First-principles data

According to optB88-vdW//rev-vdW-DF2, the reaction RuCl2(CO)2* → RuCl2(CO)* + CO* on Ru(0001) (remark: this method puts whole depositions too far uphill) has a reaction energy with each species adsorbed separately of 0.36 eV.
According to RPBE//r²SCAN+rVV10, the etch step (*Si)SiCl3 → *SiCl + SiCl2(g) (SiCl2 leaving; once the site has reacted with 2 HCl) on mono-Cl-terminated Si(100)-(2×1) (one Cl bonded to each dimer atom) (1.18 nm² cell) (remark: not checked against measurements; includes the strain of a crowded layer) has a reaction energy to the adsorbed products, before desorption of 0.09 eV.
At the rev-vdW-DF2//r²SCAN+rVV10 level, the etch step (*N)2SiF2 + HCl(g) → (*N)SiClF2 + *NH (HCl breaking the Si-N back bond; once the site has reacted with 1 HF) on amorphous Si3N4 substrate covered with NH2 at 4.3 per nm² and NH at 4.3 per nm² (at the Si that starts bonded to F at 1.59, F at 1.61, N at 1.73 and N at 1.75 Å, whose 1.73 Å bond breaks, 1.16 nm² cell) (remark: not checked against measurements; its edge-sharing tetrahedra may be unusually reactive; one patch of a glass that a learned potential made; one site of one small amorphous model; the surface is metastable, as it has a lower form) shows an E_rxn (product minus isolated reactants) of 0.74 eV.
At the r²SCAN+rVV10//rev-vdW-DF2 level, the reaction CNC(CH3)NCO* → CH3C(N)NC* + CO* on Ir(111) (remark: not checked against measurements) shows a reaction energy with each species adsorbed separately of -0.39 eV.
At the r²SCAN+rVV10 level, the reaction O-H* + O-AlCl2* → (O)2AlCl* + HCl (later ligand exchange; following O-H* + AlCl3 → O-AlCl2* + HCl; the grafted Al is bonded to one O and one OH of the surface) on OH-covered a-SiO2 with 4.1 OH nm⁻² (1.45 nm² cell) (remark: not checked against measurements; one patch of a glass that a learned potential made) shows an E_rxn to the isolated products, best site sampled of 1.45 eV.
According to optB88-vdW//r²SCAN+rVV10, the reaction Mo(cht)(CO)3 → Mo(cht)(CO)2* + CO* (Mo(cht)(CO)3 = tricarbonyl(cycloheptatriene)molybdenum) at a full inhibitor layer of butanethiol (bound by BuSH → C4H9S* + ½ H2; 5.9 per nm²), less one molecule per cell, on Mo(110) (clean surface) (1.54 nm² cell) (remark: not checked against measurements; a spectator ligand has slipped on or left its metal; other bonds change too; the inhibitors move aside, over an unknown barrier) has a reaction energy with the products still adsorbed, referenced to the separated reactants of -0.18 eV.
According to r²SCAN+rVV10, the reaction BuSH → SBu* + H* (by S-H scission, with the H going to the surface's O; BuSH = butanethiol) on W(110)-(2×1)-O (0.5 ML, threefold hollow sites) (1.13 nm² cell) (remark: not checked against measurements) has a reaction energy with the products still adsorbed, referenced to the separated reactants of -1.65 eV.
At the RPBE//r²SCAN+rVV10 level, the reaction O-H* + O-Hf(NEtMe)3* → (O)2Hf(NEtMe)2* + HNEtMe (later ligand exchange; following O-H* + Hf(NEtMe)4 → O-Hf(NEtMe)3* + HNEtMe; the grafted Hf is bonded to two O of the surface) on hydroxylated monoclinic HfO2(-111) with 2.3 terminal and 2.3 bridging OH/nm² (1.31 nm² cell) (remark: not checked against measurements) shows a reaction energy including product desorption of 0.11 eV, an E_rxn to the isolated products, best site sampled of -0.52 eV, a reaction energy to the adsorbed products, before desorption of 0.30 eV and a desorption energy of the gaseous product of -0.19 eV.
At the rev-vdW-DF2 level, CHC* -> C2* + H* on δ-Ni2Si(100) with Ni termination, in the b < a < c setting (remark: not checked against measurements) shows a reaction energy with each species adsorbed separately of 0.34 eV.
At the optB88-vdW//rev-vdW-DF2 level, the CO2* → CO* + O* step on the Si-terminated PtSi(011) slab (axes b < a < c) (remark: not checked against measurements; the surface itself rearranges) shows a reaction energy with each species adsorbed separately of 0.11 eV.
At the optB88-vdW//rev-vdW-DF2 level, the reaction Si2H6* → 2 SiH3* on Si-terminated hexagonal MoSi2(10-11) (remark: not checked against measurements) shows a reaction energy with each species adsorbed separately of -1.08 eV.
At the rev-vdW-DF2 on r²SCAN+rVV10 geometries level, the reaction Hf-O + H2O → Hf-OH + H-O of one molecule with one Hf-O bond in amorphous HfSiO4 (at one 1.98 Å bond picked as typical, with the attacked Hf bonded to 6 O, and the leaving O to 1 Si and 1 Hf at an angle of 134° to the bond) (remark: the same calculation in r2SCAN+rVV10 missed its lab check on reaction energies; a learned potential made the glass; other bonds change too; the search is unsure in glasses with a metal; the attacked bond doesn't fully break) shows a ΔrE relative to the infinitely separated molecule and glass, negative if exoergic of 0.06 eV.
At the optB88-vdW//rev-vdW-DF2 level, NiCl* dissociation to Ni* and Cl* on the Si-terminated NiSi2(111) surface (remark: this method puts whole depositions too far uphill) shows a reaction energy with each species adsorbed separately of -0.23 eV.
At the r²SCAN+rVV10//rev-vdW-DF2 level, SiFCH3* → CH3* + SiF* on Si-terminated Mo3Si(110) (remark: not checked against measurements) shows a reaction energy with each species adsorbed separately of 0.15 eV.
At the optB88-vdW//rev-vdW-DF2 level, the reaction CH3NC(CH3)NCH* + O* → CH3NC(CH3)NC* + OH* on Ni(111) (remark: not checked against measurements) shows a reaction energy with each species adsorbed separately of -0.19 eV.
According to ωB97M-V//r²SCAN+rVV10, the reaction [C5H7O2]* + Ru(tmm)(CO)3 → [C5H7O2]Ru(tmm)(CO)2* + CO (Ru(tmm)(CO)3 = tricarbonyl(trimethylenemethane)ruthenium) at a full inhibitor layer of acetylacetone (enol) (bound by Hacac + OH* → C5H7O2* + H2O; 3.6 per nm²) on amorphous Al2O3 with 7.2 OH per nm² (1.11 nm² cell) (remark: not checked against measurements; one patch of a glass that a learned potential made; the slab has a lower form) has a reaction energy with the products still adsorbed, referenced to the separated reactants of 0.76 eV and a reaction energy from the separated reactants to the separated products of 0.78 eV.